We ran r2SCAN on tetragonal Ti5WIn2 (I4/mmm) and found that its nearest-neighbour spacing d(Ti–Ti) is 2.76 Å, its NN Ti–W separation is 2.76 Å and its NN Ti–In separation is 2.93 Å.

When tetragonal Cu6MnTaS8 (P-4m2) is calculated with r2SCAN, the NN Mn–S separation is 2.18 Å, the NN Cu–S separation is 2.29 Å and the NN Ta–S separation is 2.31 Å.

When cubic Ca3Ni4Zn4 (I-43m) is calculated with r2SCAN, the NN Ni–Zn separation is 2.33 Å and the NN Ca–Zn separation is 3.02 Å.

When trigonal K3V2MoO8 (P-3m1) is calculated with r²SCAN+U, the NN V–O separation is 1.65 Å, the NN Mo–O separation is 2.10 Å and the NN K–O separation is 2.56 Å.

When tetragonal Ba2MnSi2O7Cl (P4bm) is calculated with r²SCAN+U, the NN Si–O separation is 1.59 Å, the NN Mn–O separation is 1.90 Å, the NN Mn–Cl separation is 2.55 Å and the NN Ba–O separation is 2.71 Å.

When LiCrGe2O6 pyroxene is calculated with r²SCAN+U, the NN Ge–O separation is 1.71 Å, the NN Cr–O separation is 1.92 Å and the NN Li–O separation is 2.03 Å.

When rhombohedral Cr3Mn3Ni16Si7 (R3m) is calculated with r2SCAN, the NN Ni–Si separation is 2.24 Å, the NN Mn–Ni separation is 2.61 Å and the NN Cr–Ni separation is 2.64 Å.

We ran r2SCAN on monoclinic Fe3CoPd4 (C2/m) and found that its NN Fe–Pd separation is 2.65 Å and its NN Fe–Co separation is 2.66 Å.

When hexagonal TiMnGe (P-62m) is calculated with r2SCAN, the NN Mn–Ge separation is 2.47 Å and the NN Ti–Ge separation is 2.69 Å.

When monoclinic NiSb(PO4)2 (P21/m) is calculated with r²SCAN+U, the NN P–O separation is 1.49 Å, the NN Ni–O separation is 1.96 Å and the NN Sb–O separation is 2.04 Å.

When CuSO4·H2O (P-1) is calculated with r²SCAN+rVV10, the NN H–O separation is 0.98 Å, the NN S–O separation is 1.46 Å and the NN Cu–O separation is 1.94 Å.

We ran r²SCAN+rVV10 on monoclinic KTlPbS2 (C2/m) and found that its NN Pb–S separation is 2.63 Å, its NN Tl–S separation is 2.70 Å and its NN K–S separation is 3.05 Å.

When rhombohedral Y3Te2 (R-3m) is calculated with r²SCAN+rVV10, the NN Y–Te separation is 3.04 Å.

When tetragonal Ag2TiSiO5 (P4/nmm) is calculated with r2SCAN, the NN Si–O separation is 1.63 Å, the NN Ti–O separation is 1.70 Å and the NN Ag–O separation is 2.44 Å.

When monoclinic K2PuZrS4 (P2/m) is calculated with r2SCAN, the NN Zr–S separation is 2.63 Å, the NN Pu–S separation is 2.80 Å and the NN K–S separation is 3.10 Å.

We ran r2SCAN on orthorhombic EuPd (Cmcm) and found that its nearest-neighbour spacing d(Pd–Pd) is 2.82 Å and its NN Eu–Pd separation is 3.07 Å.